{"formula": "Ga2As2Se3Te3", "sg": "P2/m", "case": "+1% uniaxial strain along [010], other dimensions held", "xc": "DFT-PBEsol", "density of electronic states g(E) within roughly 0.2 eV on either side of the Fermi level [states/eV per atom]": 0.297}
{"formula": "GaCoF6", "sg": "R-3", "xc": "DFT-PBEsol", "density of electronic states g(E) within roughly 0.2 eV on either side of the Fermi level [states/eV per atom]": 0.767, "near-EF spin polarization [%]": -100, "maximum site-projected spin moment [Bohr magnetons]": 3.111}
{"formula": "TaNiGa", "sg": "P-62m", "xc": "DFT (LDA)", "density of electronic states g(E) within roughly 0.2 eV on either side of the Fermi level [states/eV per atom]": 0.487}
{"formula": "Hf2CrMn", "sg": "Fm-3m", "xc": "r2SCAN+SOC", "density of electronic states g(E) within roughly 0.2 eV on either side of the Fermi level [states/eV per atom]": 0.587, "maximum site-projected spin moment [Bohr magnetons]": 2.877, "maximum absolute local orbital moment [Bohr magnetons]": 0.089}
{"formula": "Cu2NF", "sg": "I4_1/amd", "xc": "DFT-PBEsol", "density of electronic states g(E) within roughly 0.2 eV on either side of the Fermi level [states/eV per atom]": 0.804}
{"formula": "CdSrCrSnO6", "sg": "F-43m", "xc": "GAM", "remark": "doubtful: the average over energy may be far from the value at the Fermi level itself, and can even change the other way", "density of electronic states g(E) within roughly 0.2 eV on either side of the Fermi level [states/eV per atom]": 0.392}
{"formula": "Cd3PtGa3Ge2", "sg": "P-62m", "case": "at a pressure of 6 GPa", "xc": "DFT (r2SCAN)", "remark": "doubtful", "density of electronic states g(E) within roughly 0.2 eV on either side of the Fermi level [states/eV per atom]": 0.341}
{"formula": "UCo2Ni2Sn", "sg": "Imm2", "xc": "DFT (r2SCAN)", "remark": "doubtful: the average over energy may be far from the value at the Fermi level itself, and can even change the other way", "density of electronic states g(E) within roughly 0.2 eV on either side of the Fermi level [states/eV per atom]": 1.060}
{"formula": "MnPtSi2", "sg": "P2_1", "case": "nonmagnetic calculation", "xc": "DFT (r2SCAN)", "density of electronic states g(E) within roughly 0.2 eV on either side of the Fermi level [states/eV per atom]": 0.791}
{"formula": "Co3CuAl2", "sg": "P3m1", "case": "at 3 GPa", "xc": "v2-sregTM", "density of electronic states g(E) within roughly 0.2 eV on either side of the Fermi level [states/eV per atom]": 0.645, "near-EF spin polarization [%]": -35.37, "maximum site-projected spin moment [Bohr magnetons]": 1.455}
{"formula": "Pd6InGe", "sg": "I4/mmm", "case": "same cell size and shape as Au6InGe", "xc": "WC", "density of electronic states g(E) within roughly 0.2 eV on either side of the Fermi level [states/eV per atom]": 0.706}
{"formula": "YCu2Al3", "sg": "P6/mmm", "xc": "DFT-PBEsol", "density of electronic states g(E) within roughly 0.2 eV on either side of the Fermi level [states/eV per atom]": 0.264, "G_Hill [GPa]": 75.39, "isotropic Young's modulus in the Voigt–Reuss–Hill (VRH) scheme [GPa]": 183.3, "c11 [GPa]": 193.1, "c12 [GPa]": 52.16, "c13 [GPa]": 65.25}
{"formula": "Zr3O", "sg": "P6_322", "case": "-1% biaxial strain parallel to (0001)", "xc": "DFT (r2SCAN)", "density of electronic states g(E) within roughly 0.2 eV on either side of the Fermi level [states/eV per atom]": 0.633, "E(ε) − E(0) [meV per atom]": 3.010, "average in-plane stress (σxx + σyy)/2 (tensile > 0) [GPa]": -2.667}
{"formula": "ZrAgZn2", "sg": "Fm-3m", "xc": "N12", "density of electronic states g(E) within roughly 0.2 eV on either side of the Fermi level [states/eV per atom]": 0.472, "Fermi velocity averaged over the Fermi surface [10⁵ m/s]": 4.898, "G_Hill [GPa]": 44.50, "isotropic Young's modulus in the Voigt–Reuss–Hill (VRH) scheme [GPa]": 117.4, "c11 [GPa]": 152.2, "c12 [GPa]": 86.32}
{"formula": "NbRuCoAl", "sg": "Pmmm", "xc": "PBEsol+SOC", "density of electronic states g(E) within roughly 0.2 eV on either side of the Fermi level [states/eV per atom]": 0.701, "maximum site-projected spin moment [Bohr magnetons]": 0.612, "maximum absolute local orbital moment [Bohr magnetons]": 0.021}
{"formula": "TaCrIr6", "sg": "P4/mmm", "xc": "EV93", "density of electronic states g(E) within roughly 0.2 eV on either side of the Fermi level [states/eV per atom]": 0.656, "near-EF spin polarization [%]": 38.43, "maximum site-projected spin moment [Bohr magnetons]": 2.012}
{"formula": "Y3Se2", "sg": "R-3m", "case": "same cell size and shape as In3Se2", "xc": "DFT (r2SCAN)", "density of electronic states g(E) within roughly 0.2 eV on either side of the Fermi level [states/eV per atom]": 0.828}
{"formula": "Hg2Ga3AlIn2", "sg": "Immm", "xc": "LAK", "density of electronic states g(E) within roughly 0.2 eV on either side of the Fermi level [states/eV per atom]": 0.310}
{"formula": "Fe3Sn2", "sg": "R-3m", "case": "at 4.5 GPa", "xc": "DFT-PBEsol", "density of electronic states g(E) within roughly 0.2 eV on either side of the Fermi level [states/eV per atom]": 0.653, "near-EF spin polarization [%]": 1.69, "maximum site-projected spin moment [Bohr magnetons]": 2.004, "experimental value": "Fe3Sn2 (rhombohedral, R-3m) at ambient pressure: ordered moment = 2.02 μB (for Fe, 4.2 K)"}
{"formula": "TaNbSi3C5", "sg": "P3m1", "case": "-2% uniaxial deformation along [1-100]", "xc": "BEEF-vdW", "density of electronic states g(E) within roughly 0.2 eV on either side of the Fermi level [states/eV per atom]": 0.378, "E(ε) − E(0) [meV per atom]": 5.358, "uniaxial stress σ (positive in tension) [GPa]": -6.969}
{"formula": "IrPtSi2", "sg": "Pmc21", "xc": "hybrid DFT (HSE06)", "density of electronic states g(E) within roughly 0.2 eV on either side of the Fermi level [states/eV per atom]": 0.104, "G_Hill [GPa]": 112.3, "isotropic Young's modulus in the Voigt–Reuss–Hill (VRH) scheme [GPa]": 288.4, "isotropic Poisson ratio (VRH)": 0.284, "polycrystalline longitudinal sound velocity [km/s]": 5.407, "shear sound speed (polycrystalline) [km/s]": 2.971}
{"formula": "FePd3Cu", "sg": "Cmcm", "xc": "TM", "density of electronic states g(E) within roughly 0.2 eV on either side of the Fermi level [states/eV per atom]": 0.541, "near-EF spin polarization [%]": -45.71, "maximum site-projected spin moment [Bohr magnetons]": 3.251}
{"formula": "Ta3VC4", "sg": "Pm-3m", "xc": "DFT-PBEsol", "density of electronic states g(E) within roughly 0.2 eV on either side of the Fermi level [states/eV per atom]": 0.434}
{"formula": "Mo2Co3Al", "sg": "Cmmm", "xc": "DFT (LDA)", "density of electronic states g(E) within roughly 0.2 eV on either side of the Fermi level [states/eV per atom]": 0.810}